Relaxed structures from a DFT study of interstitial N at the threading screw (c-type) dislocation in AlN (P63mc)

They can include metastable forms and reference structures, such as a clean host or a free molecule. Learned potentials proposed many of the starting structures, and made any amorphous part.

The defect in the dipole's cell (Al336N337, charge -1), relaxed in r2SCAN:
673
Lattice="17.0646 -18.8737 2.4891 20.2065 18.8737 -2.4891 0 0 9.9566" pbc="T T T"
N 26.641 11.694 -1.447
N 17.386 11.658 -1.329
N 23.545 11.713 -1.259
N 15.871 14.298 -1.333
N 20.455 11.702 -1.218
N 18.914 14.406 -1.123
N 22.006 14.413 -1.075
Al 14.234 9.861 -0.989
Al 26.663 9.884 -0.913
Al 15.795 7.209 -0.801
Al 25.082 7.223 -0.784
Al 17.35 9.875 -0.755
Al 15.81 12.52 -0.816
N 20.449 17.115 -0.839
Al 20.442 9.9 -0.659
Al 23.547 9.907 -0.712
Al 25.116 12.584 -0.701
Al 18.887 7.192 -0.636
Al 21.98 7.217 -0.626
Al 18.897 12.589 -0.633
Al 22.003 12.595 -0.594
Al 17.337 4.5 -0.532
Al 23.52 4.554 -0.52
Al 17.341 15.277 -0.547
Al 20.43 4.509 -0.445
Al 20.45 15.286 -0.421
Al 18.902 1.811 -0.195
Al 22.001 1.826 -0.176
N 4.911 4.51 -0.114
Al 17.335 -0.88 0.129
Al 20.466 -0.872 0.141
N 27.649 0.735 0.054
Al 1.793 0.888 0.052
Al 4.891 0.884 0.071
Al 32.766 0.892 0.095
Al 35.948 0.883 0.067
N 32.803 4.487 0.1
N 7.975 4.612 0.106
Al 14.137 -0.927 0.217
Al 23.605 -0.836 0.231
Al 7.933 0.927 0.246
N 9.329 2.072 0.174
N 28.17 -2.164 0.421
N 9.592 7.199 0.432
Al 15.784 -3.579 0.512
Al 6.446 3.594 0.48
Al 26.792 -1.043 0.627
N 29.672 4.436 0.575
N 11.152 4.495 0.608
N 11.15 9.874 0.595
Al 25.118 -3.573 0.666
Al 11.055 1.493 0.681
Al 31.271 3.481 0.742
N 29.817 -4.58 0.766
Al 12.678 -3.533 0.825
Al 7.971 6.343 0.828
N 12.702 7.19 0.79
N 28.17 7.18 0.8
Al 9.439 3.765 0.893
N 14.258 9.871 0.911
Al 26.61 -6.35 0.984
N 7.98 -4.481 1.037
N 26.561 4.476 1.049
N 26.627 9.879 0.987
Al 28.152 -3.814 1.141
N 31.535 -2.008 1.085
Al 29.793 -1.432 1.077
N 12.868 1.951 1.056
N 14.273 4.543 1.122
N 15.808 7.196 1.099
N 25.055 7.2 1.113
N 17.358 9.885 1.144
N 15.819 12.564 1.081
Al 11.134 -6.287 1.159
N 9.566 -1.738 1.207
Al 29.752 6.238 1.176
Al 11.11 6.293 1.194
N 20.439 9.901 1.241
N 23.529 9.908 1.188
N 25.09 12.601 1.201
Al 9.568 -8.992 1.274
Al 29.758 -6.355 1.34
N 4.901 -4.467 1.322
N 18.887 7.181 1.264
N 21.971 7.197 1.275
N 18.904 12.606 1.267
N 21.994 12.61 1.306
N 17.36 15.309 1.349
N 27.903 1.537 1.391
Al 28.11 3.494 1.392
N 17.334 4.467 1.368
N 23.505 4.487 1.386
Al 12.669 8.982 1.356
Al 28.215 8.963 1.409
Al 8.016 -6.301 1.524
Al 9.569 -3.62 1.496
N 6.43 -1.77 1.511
N 20.42 4.478 1.456
Al 14.236 11.66 1.508
N 20.453 15.309 1.478
Al 31.359 -3.728 1.646
N 3.348 -1.763 1.641
N 34.411 -1.746 1.565
N 15.766 1.741 1.606
N 25.007 1.745 1.643
Al 12.697 3.669 1.579
Al 14.23 6.332 1.601
Al 26.641 6.282 1.56
Al 15.788 8.991 1.643
Al 26.651 11.648 1.633
N 18.873 1.766 1.706
N 21.963 1.772 1.729
Al 25.097 8.987 1.684
Al 15.799 14.353 1.74
Al 17.328 6.29 1.833
Al 23.538 6.306 1.847
Al 18.891 8.985 1.806
Al 21.993 8.999 1.824
Al 17.349 11.674 1.754
Al 23.552 11.69 1.82
Al 6.469 -3.608 1.895
Al 15.766 3.599 1.94
Al 20.434 6.297 1.923
Al 20.445 11.692 1.86
Al 3.356 -3.595 2.05
N 17.32 -0.933 2.025
N 20.452 -0.922 2.043
N 1.793 0.931 1.952
N 4.895 0.934 1.977
N 35.941 0.938 1.962
N 32.72 0.998 2.031
Al 25.075 3.606 1.961
Al 18.889 14.387 1.954
Al 22 14.385 2.003
N 14.109 -0.98 2.139
N 23.584 -0.927 2.142
N 7.937 0.94 2.11
Al 18.874 3.6 2.103
Al 21.976 3.609 2.115
Al 7.885 -0.888 2.213
Al 32.801 -0.913 2.17
Al 10.681 -0.734 2.196
Al 29.288 0.512 2.235
Al 14.136 0.939 2.21
Al 20.438 17.075 2.238
N 18.865 -14.371 2.303
N 18.889 -3.606 2.303
Al 1.793 -0.903 2.341
Al 4.89 -0.908 2.314
Al 35.95 -0.901 2.32
N 15.739 -14.37 2.36
N 15.766 -3.618 2.408
N 22.008 -3.601 2.36
Al 26.421 0.83 2.432
Al 17.317 0.908 2.369
Al 20.425 0.916 2.421
N 10.96 0.985 2.434
N 6.466 3.622 2.385
N 17.314 -11.683 2.489
N 20.426 -11.673 2.485
N 18.879 -8.982 2.529
N 17.328 -6.295 2.508
N 20.441 -6.284 2.483
N 26.698 -1.025 2.451
Al 23.497 0.927 2.452
N 14.194 -11.68 2.64
N 23.52 -11.645 2.625
N 15.769 -8.999 2.618
N 21.985 -8.969 2.586
N 23.554 -6.292 2.612
N 25.117 -3.622 2.572
Al 3.345 1.785 2.649
N 14.215 -6.338 2.687
N 12.648 -3.684 2.731
Al 18.892 -1.776 2.711
Al 34.37 1.782 2.679
N 31.274 3.668 2.662
N 8.017 6.323 2.728
Al 17.306 -15.291 2.826
Al 20.413 -15.293 2.835
N 25.099 -8.995 2.786
Al 15.757 -1.77 2.752
Al 22.012 -1.769 2.767
Al 6.427 1.785 2.766
N 9.544 3.69 2.751
Al 14.192 -15.296 2.945
N 11.066 -11.687 2.929
N 12.641 -8.992 2.853
N 26.653 -6.333 2.885
Al 18.871 -12.594 3.015
Al 17.342 -4.476 2.993
Al 20.446 -4.467 2.97
N 28.204 -3.723 3.025
Al 25.11 -1.801 2.994
N 29.786 -1.197 2.969
Al 9.486 1.843 3.047
Al 4.9 4.487 2.962
Al 15.765 -12.596 3.088
Al 21.964 -12.586 3.085
Al 17.333 -9.896 3.134
Al 20.427 -9.883 3.122
Al 18.89 -7.178 3.093
Al 21.982 -7.17 3.149
N 11.086 -6.302 3.061
Al 23.542 -4.477 3.104
Al 32.868 4.526 3.143
N 11.149 6.269 3.095
N 29.718 6.306 3.073
N 9.529 -8.992 3.173
Al 15.796 -7.206 3.193
N 29.785 -6.33 3.238
Al 14.252 -4.541 3.182
Al 7.969 4.518 3.237
Al 12.652 -12.602 3.299
Al 14.225 -9.896 3.291
Al 23.511 -9.871 3.259
Al 12.739 -1.962 3.323
Al 31.312 1.949 3.256
N 28.015 3.694 3.304
N 12.701 8.963 3.256
N 28.185 8.994 3.312
Al 25.07 -7.202 3.353
N 7.957 -6.328 3.424
Al 26.603 -4.54 3.432
N 9.428 -3.724 3.367
N 14.264 11.659 3.406
Al 26.627 -9.887 3.52
Al 12.68 -7.206 3.458
N 31.35 -3.624 3.536
Al 28.218 -1.904 3.474
N 12.664 3.514 3.477
N 14.241 6.264 3.495
N 26.588 6.345 3.461
Al 9.558 7.186 3.503
N 15.805 8.967 3.541
N 26.633 11.677 3.535
Al 11.114 -9.909 3.573
Al 29.693 4.498 3.585
N 25.07 9.01 3.583
N 17.37 11.67 3.65
N 15.846 14.355 3.627
Al 28.186 -7.208 3.659
Al 11.105 -4.516 3.655
Al 11.067 4.487 3.705
N 17.34 6.264 3.731
N 23.514 6.296 3.745
N 18.901 8.975 3.704
N 21.986 8.997 3.723
Al 11.118 9.878 3.675
N 23.544 11.71 3.719
Al 9.565 -7.216 3.806
Al 29.749 -4.546 3.846
N 6.43 -3.574 3.804
N 10.972 -1.384 3.798
N 29.571 1.399 3.754
N 15.78 3.557 3.831
N 20.431 6.278 3.82
N 20.453 11.698 3.76
N 3.34 -3.567 3.95
N 25.024 3.583 3.853
Al 12.656 7.18 3.88
Al 28.202 7.196 3.878
N 18.912 14.399 3.856
N 22.008 14.412 3.904
N 18.875 3.572 4
N 21.959 3.579 4.011
Al 14.224 9.87 3.99
Al 7.968 -4.597 4.15
N 7.909 -0.871 4.06
N 32.823 -0.839 4.075
N 14.127 0.861 4.125
Al 26.577 4.599 4.142
Al 26.657 9.877 4.069
Al 15.794 12.557 4.15
N 20.46 17.11 4.139
Al 9.291 -2.059 4.199
Al 31.176 -1.805 4.203
N 1.794 -0.874 4.24
N 4.882 -0.874 4.214
N 35.957 -0.869 4.216
Al 27.916 2.073 4.222
Al 14.192 4.48 4.175
Al 15.771 7.183 4.176
Al 25.081 7.227 4.195
Al 17.338 9.876 4.221
N 17.311 0.875 4.261
N 20.425 0.884 4.319
N 26.505 0.883 4.259
Al 12.464 1.761 4.288
Al 18.878 7.189 4.341
Al 20.44 9.895 4.318
Al 23.546 9.906 4.266
Al 18.894 12.584 4.345
Al 25.116 12.585 4.277
Al 4.9 -4.501 4.4
N 23.507 0.892 4.35
Al 17.308 4.491 4.444
Al 21.982 7.207 4.351
Al 22.002 12.594 4.385
Al 17.343 15.271 4.433
N 3.382 1.814 4.55
Al 20.422 4.505 4.533
Al 23.519 4.524 4.455
Al 6.431 -1.809 4.645
N 15.822 -1.824 4.649
N 18.916 -1.805 4.611
Al 34.361 -1.795 4.614
Al 15.71 1.798 4.626
N 34.464 1.844 4.57
Al 20.452 15.282 4.557
N 17.308 -15.253 4.726
N 20.422 -15.258 4.736
Al 3.343 -1.804 4.725
N 22.038 -1.796 4.67
N 6.518 1.809 4.668
N 14.188 -15.241 4.839
Al 18.863 1.81 4.778
Al 21.969 1.827 4.82
Al 25.047 1.856 4.783
N 18.878 -12.571 4.915
N 17.351 -4.501 4.893
N 20.466 -4.485 4.872
N 25.184 -1.788 4.893
N 9.7 1.852 4.904
N 4.938 4.502 4.865
N 15.761 -12.567 4.988
N 21.984 -12.568 4.986
N 17.336 -9.889 5.034
N 20.442 -9.876 5.023
N 18.899 -7.185 4.995
N 23.587 -4.483 5.01
Al 1.818 0.89 5.029
Al 35.995 0.895 5.03
N 32.915 4.639 5.038
Al 17.3 -17.085 5.126
N 15.8 -7.222 5.091
N 22.008 -7.176 5.051
N 14.28 -4.611 5.078
Al 17.363 -0.882 5.098
Al 20.465 -0.874 5.122
Al 4.932 0.881 5.061
N 31.571 2.101 5.096
N 8.055 4.512 5.128
N 12.646 -12.537 5.188
N 14.213 -9.873 5.189
N 23.542 -9.873 5.158
N 12.921 -2.073 5.158
Al 14.316 -0.93 5.243
Al 23.578 -0.853 5.221
Al 8.127 0.92 5.175
Al 32.967 0.93 5.153
N 25.11 -7.2 5.251
N 26.674 -4.515 5.32
Al 15.758 -14.392 5.44
Al 18.866 -14.392 5.38
N 26.66 -9.895 5.418
N 12.655 -7.201 5.36
Al 18.906 -3.571 5.383
Al 22.011 -3.56 5.441
N 28.348 -1.781 5.392
N 9.605 7.189 5.401
N 11.09 -9.883 5.473
Al 15.805 -3.596 5.475
Al 26.722 -0.805 5.49
Al 6.473 3.578 5.474
N 29.717 4.564 5.476
Al 17.328 -11.694 5.567
Al 20.423 -11.683 5.563
Al 18.887 -8.98 5.605
N 28.223 -7.212 5.556
Al 17.35 -6.283 5.582
Al 20.446 -6.266 5.562
N 11.095 -4.498 5.555
Al 29.846 1.525 5.609
N 11.175 4.492 5.598
N 11.151 9.872 5.573
Al 14.223 -11.679 5.71
Al 23.509 -11.67 5.712
Al 15.796 -9.003 5.696
Al 21.98 -8.968 5.667
N 9.539 -7.196 5.707
Al 23.547 -6.264 5.695
N 29.797 -4.53 5.734
Al 25.112 -3.548 5.674
Al 11.188 -1.507 5.653
Al 14.273 -6.35 5.778
Al 9.575 3.52 5.815
Al 31.412 3.823 5.77
Al 8.012 6.289 5.798
N 12.698 7.179 5.776
N 28.167 7.224 5.783
Al 12.674 -8.999 5.928
Al 25.078 -8.987 5.865
Al 12.807 -3.774 5.861
N 14.255 9.866 5.886
Al 11.104 -11.69 5.998
Al 26.638 -6.296 5.961
Al 28.205 -3.58 6.037
N 9.377 -1.959 6.012
N 28.096 2.046 6.034
N 26.536 4.603 6.012
N 26.633 9.914 5.969
N 15.832 12.54 6.047
Al 11.13 -6.305 6.123
N 7.967 -4.548 6.054
N 14.261 4.476 6.057
N 15.8 7.178 6.071
N 25.046 7.244 6.09
N 17.358 9.872 6.118
Al 9.567 -8.997 6.249
N 31.351 -1.811 6.152
N 12.684 1.729 6.222
Al 11.107 6.274 6.184
Al 29.77 6.322 6.169
N 18.887 7.18 6.24
N 21.967 7.207 6.249
N 20.438 9.903 6.218
N 23.527 9.924 6.164
N 18.907 12.601 6.245
N 25.099 12.617 6.177
Al 29.741 -6.309 6.322
N 4.9 -4.464 6.3
N 17.335 4.471 6.346
N 23.499 4.511 6.346
Al 12.67 8.975 6.333
N 21.998 12.615 6.284
N 17.37 15.298 6.339
N 20.427 4.481 6.433
Al 28.217 8.999 6.398
Al 8.01 -6.342 6.526
Al 9.544 -3.683 6.525
N 34.427 -1.774 6.516
N 6.476 -1.744 6.542
N 15.82 1.77 6.53
Al 12.676 3.61 6.512
Al 28.167 3.8 6.485
Al 14.238 11.655 6.476
N 20.462 15.309 6.456
Al 31.32 -3.643 6.557
N 3.364 -1.761 6.627
Al 14.224 6.29 6.554
Al 26.627 6.357 6.582
Al 15.785 8.978 6.615
Al 26.672 11.691 6.614
N 18.9 1.771 6.678
N 22.009 1.785 6.716
N 25.139 1.818 6.663
Al 25.096 9.021 6.669
Al 17.357 11.657 6.729
Al 15.828 14.3 6.724
Al 29.867 -0.96 6.784
Al 17.329 6.291 6.81
Al 23.535 6.326 6.821
Al 18.893 8.982 6.782
Al 21.994 9.007 6.801
Al 20.45 11.692 6.838
Al 23.558 11.703 6.798
Al 6.474 -3.604 6.874
N 1.828 0.93 6.93
N 36.012 0.937 6.933
Al 15.774 3.604 6.917
Al 25.087 3.679 6.935
Al 20.436 6.3 6.899
Al 18.902 14.381 6.934
N 17.338 -17.052 7.023
Al 3.36 -3.594 7.032
N 17.364 -0.93 7.005
N 20.478 -0.916 7.023
N 4.944 0.934 6.956
N 33.016 0.928 7.007
Al 22.011 14.389 6.981
N 14.312 -0.948 7.109
N 23.61 -0.894 7.115
Al 32.889 -0.902 7.149
N 8.149 0.977 7.094
Al 18.884 3.604 7.077
Al 21.992 3.622 7.098
Al 8.105 -0.947 7.156
Al 11.582 0.7 7.2
Al 14.372 0.878 7.224
Al 20.455 17.076 7.215
N 15.771 -14.356 7.341
N 18.884 -14.368 7.281
N 18.906 -3.603 7.283
N 22.024 -3.586 7.341
Al 1.807 -0.904 7.319
Al 4.926 -0.908 7.298
Al 35.964 -0.903 7.288
N 30.067 0.808 7.262
Al 17.363 0.911 7.343
N 15.789 -3.62 7.381
N 11.276 -1.017 7.423
N 26.804 -0.78 7.425
Al 20.464 0.923 7.397
Al 23.604 0.961 7.417
Al 26.888 1.24 7.353
N 6.489 3.618 7.369
N 17.33 -11.675 7.467
N 20.441 -11.674 7.464
N 18.889 -8.98 7.507
N 17.34 -6.294 7.484
N 20.452 -6.281 7.462
N 23.546 -11.674 7.609
N 14.227 -11.632 7.611
N 15.783 -8.984 7.596
N 21.997 -8.972 7.567
N 23.567 -6.272 7.595
N 25.148 -3.549 7.57
Al 3.375 1.784 7.624
N 31.324 3.717 7.623
N 14.233 -6.322 7.679
N 12.704 -3.701 7.721
Al 18.922 -1.772 7.694
Al 22.046 -1.749 7.749
Al 6.502 1.767 7.702
Al 34.484 1.788 7.7
N 9.604 3.674 7.72
N 8.03 6.332 7.689
Al 17.326 -15.287 7.806
Al 20.432 -15.293 7.813
N 12.65 -8.972 7.829
N 25.104 -8.997 7.762
Al 15.829 -1.786 7.774
Al 31.487 1.854 7.757
Al 14.221 -15.268 7.913
N 11.087 -11.645 7.903
N 26.659 -6.329 7.852
Al 20.462 -4.462 7.948
N 28.225 -3.693 7.92
Al 25.2 -1.669 7.926
Al 4.913 4.479 7.943
Al 18.882 -12.592 7.993
N 11.091 -6.275 8.025
Al 17.358 -4.479 7.968
Al 12.767 -1.859 8.036
Al 15.78 -12.581 8.061
Al 21.978 -12.594 8.067
Al 17.342 -9.89 8.113
Al 20.436 -9.883 8.101
Al 18.899 -7.177 8.072
Al 21.995 -7.165 8.127
Al 23.568 -4.443 8.08
N 11.154 6.29 8.085
N 29.764 6.34 8.066
Al 23.525 -9.886 8.235
N 9.533 -8.962 8.151
Al 15.809 -7.196 8.179
N 29.778 -6.323 8.22
Al 14.282 -4.523 8.209
Al 7.998 4.531 8.166
Al 32.889 4.521 8.161
N 12.706 8.969 8.233
Al 12.702 -12.515 8.287
Al 14.241 -9.866 8.271
Al 25.078 -7.2 8.325
Al 9.519 1.95 8.3
N 28.137 3.865 8.268
N 28.187 8.996 8.295
Al 12.686 -7.188 8.431
N 7.995 -6.266 8.421
Al 26.63 -4.531 8.367
N 31.403 -3.714 8.446
N 9.578 -3.526 8.423
N 12.816 3.713 8.381
N 14.281 11.638 8.376
Al 26.629 -9.897 8.495
Al 28.161 -1.962 8.528
N 14.282 6.317 8.455
N 26.58 6.348 8.47
Al 9.559 7.188 8.486
N 15.82 8.977 8.515
Al 11.122 -9.874 8.553
Al 28.185 -7.209 8.637
N 29.854 -1.268 8.647
Al 29.748 4.511 8.612
N 25.071 9.019 8.565
Al 11.176 -4.499 8.654
Al 11.14 4.502 8.666
N 17.352 6.271 8.712
N 23.501 6.32 8.718
N 18.908 8.974 8.683
N 21.985 9.005 8.701
Al 11.117 9.866 8.653
Al 9.582 -7.189 8.798
Al 29.762 -4.533 8.811
N 6.459 -3.557 8.765
N 11.282 1.36 8.791
N 15.81 3.569 8.827
N 24.998 3.663 8.809
N 20.434 6.282 8.798
Al 12.673 7.192 8.846
N 3.356 -3.564 8.93
Al 28.21 7.179 8.854
N 32.912 -0.873 9.024
N 18.892 3.572 8.976
N 21.967 3.591 8.995
Al 8.046 -4.487 9.111
N 8.116 -0.866 9.07
N 14.347 0.86 9.07
Al 26.658 4.511 9.103
Al 31.47 -2.005 9.197
Al 9.778 -1.768 9.223
N 1.811 -0.874 9.218
N 4.933 -0.873 9.191
N 35.978 -0.872 9.188
N 17.37 0.876 9.242
N 26.745 1.469 9.168
Al 12.96 2.043 9.202
Al 14.273 4.584 9.175
Al 29.694 0.579 9.303
N 20.453 0.885 9.293
N 23.554 0.908 9.305
Al 4.927 -4.486 9.376
N 3.349 1.815 9.523
Al 6.532 -1.801 9.564
N 18.902 -1.8 9.595
Al 34.409 -1.8 9.617
N 6.437 1.825 9.597
N 31.201 1.791 9.634
N 34.374 1.808 9.602
N 17.326 -15.252 9.708
N 20.437 -15.258 9.713
Al 3.374 -1.8 9.696
N 15.753 -1.808 9.675
N 22.051 -1.784 9.652
Al 15.817 1.803 9.667
Al 25.084 1.934 9.687
N 14.214 -15.244 9.82
N 20.462 -4.479 9.85
N 25.213 -1.758 9.839
N 18.882 -12.568 9.894
N 17.331 -4.49 9.871
N 12.573 -1.86 9.891
N 15.77 -12.559 9.963
N 21.988 -12.573 9.966
N 17.332 -9.877 10.014
N 20.44 -9.875 10.001
N 18.892 -7.179 9.974
N 22.002 -7.175 10.027
N 23.582 -4.48 9.981
Al 17.339 -17.086 10.108
N 23.537 -9.88 10.131
N 15.778 -7.19 10.077
N 14.207 -4.513 10.099
N 12.67 -12.534 10.188
N 14.215 -9.864 10.172
N 25.092 -7.226 10.224
N 12.646 -7.185 10.329
N 26.642 -4.606 10.269
Al 15.773 -14.383 10.414
Al 18.878 -14.389 10.359
N 26.657 -9.898 10.396
Al 18.897 -3.568 10.359
Al 22.011 -3.555 10.415
Al 17.331 -11.686 10.545
Al 20.427 -11.683 10.54
N 11.099 -9.864 10.451
N 28.219 -7.229 10.539
Al 20.442 -6.262 10.539
N 11.076 -4.498 10.548
Al 18.885 -8.976 10.584
Al 21.978 -8.968 10.642
Al 17.341 -6.273 10.565
Al 14.238 -11.671 10.699
Al 23.514 -11.675 10.681
Al 15.79 -8.983 10.677
N 9.543 -7.186 10.695
Al 23.541 -6.268 10.666
Al 25.069 -9.002 10.841
Al 14.236 -6.293 10.751
Al 12.679 -8.98 10.908
Al 11.128 -11.667 10.986
N 17.301 -17.059 12.01
